Computed values

Calculations on BrSeV (space group P21/m) with DFT (LDA) yield a net magnetic moment μ of 0.66 μ_B/atom.

Calculations on PbSe3TeZn3 (space group Pmm2) with DFT-r2SCAN yield a theoretical Eg^dir of 1.502 eV.

With SevenNet-l3i5+D3(BJ) (machine-learned potential), we obtain for AgBiOSe (space group P4/nmm) (+1.5% biaxial strain in the (110) plane) an energy difference ΔE with respect to the unstrained lattice of 3.326 meV per atom and an avg. in-plane stress (+ = tension) of 1.870 GPa.

Calculations on Ag5BiF8 (space group C2/m) (fixed Ag5InF8 cell) with DFT-HSE06 yield a theoretical Eg^dir of 3.203 eV.

Calculations on ordered InSe2.5S0.5 (space group P1) (-1% strain applied along the [001] axis) with HSE06+D3(BJ) (remark: without LO-TO splitting) yield a highest-frequency Γ mode without LO–TO splitting of 315 1/cm.

Calculations on FeSi (space group Pm-3m) with PBEsol+DMFT yield a maximum dynamically screened moment of a d shell in the paramagnetic state of 0.112 μ_B, a maximum equal-time d-shell moment of 1.551 μ_B and a m*/m_band of 1.296.

With HISS, we obtain for MgHf3As4 (space group Pm-3m) a lowest optical phonon frequency at Γ (imaginary shown as negative) of 50.16 1/cm.

With DFT-HSE06, we obtain for InSbTi (space group P4/nmm) a formation energy from the elements of -0.18 eV atom⁻¹.

Calculations on Br4LiNaSr (space group Cm) with WC (remark: without LO-TO splitting) yield a highest-frequency Γ mode without LO–TO splitting of 270 1/cm.

With DFT-HSE06, we obtain for yavapaiite-type BaO8P2Zr an average volume per atom of 15.2 Å^3/atom.

Calculations on YWF6 (space group Fm-3m) with OFR2 yield an average volume per atom of 18.5 Å^3/atom.

Calculations on C3TaTiW (space group P3m1) with optB88-vdW yield a D(E) averaged from about 0.2 eV below to about 0.2 eV above EF of 0.381 states/eV per atom.

Calculations on Pd6SbSc (space group P4/mmm) with r²SCAN+SOC yield a D(E) averaged from about 0.2 eV below to about 0.2 eV above EF of 0.329 states/eV per atom.

With PET-OMAD-S (machine-learned potential), we obtain for CdBeSe2 (space group I-42d) a Voigt–Reuss–Hill shear modulus of 28.01 GPa, a VRH Young's modulus of 73.05 GPa, a stiffness matrix element C11 of 92.55 GPa, a stiffness matrix element C12 of 51.29 GPa, a stiffness matrix element C13 of 49.70 GPa and a stiffness matrix element C33 of 75.90 GPa.

Calculations on BaGa2In2 (space group I4/mmm) (P = 2 GPa) with DFT-PBEsol yield an average volume per atom of 24.2 Å^3/atom.

Calculations on RbBa2TaO5 (space group Immm) (+1.6% biaxial strain in the (010) plane, other dimensions held) with DFT-PBEsol yield an average high-frequency dielectric constant of 4.166, a mean long-wavelength refractive index of 2.041 and a lowest optical phonon frequency at Γ (imaginary shown as negative) of 32.28 1/cm.

Calculations on Al3CuPt2 (space group P-3m1) with DFT (LDA) yield a D(E) averaged from about 0.2 eV below to about 0.2 eV above EF of 0.208 states/eV per atom.

With rVV10, we obtain for HfSTe (space group R-3m) a D(E) averaged from about 0.2 eV below to about 0.2 eV above EF of 0.234 states/eV per atom.

Calculations on SrCu2 (space group Fd-3m) with DFT-PBEsol (remark: doubtful) yield a direction-averaged Drude plasma frequency of 2.592 eV.

Calculations on HfNiSi (space group I4/mmm) with DFT-PBEsol yield a formation energy from the elements of -0.87 eV atom⁻¹.

Calculations on In5PAs4 (space group R3m) with GFN1-xTB (tight binding) yield an average volume per atom of 27.8 Å^3/atom.

Calculations on TiPd2In (space group Fm-3m) with LAK yield an average volume per atom of 17.4 Å^3/atom.

Calculations on TiTaSi (space group P4/nmm) with DFT (LDA) yield a D(E) averaged from about 0.2 eV below to about 0.2 eV above EF of 0.601 states/eV per atom.

Calculations on SnGe5S2Te4 (space group Cm) (+1% uniaxial strain along [100]) with DFT-r2SCAN yield a maximum first-shell bond length around tellurium of 3.481 Å and an avg. transverse strain εT of -0.076 %.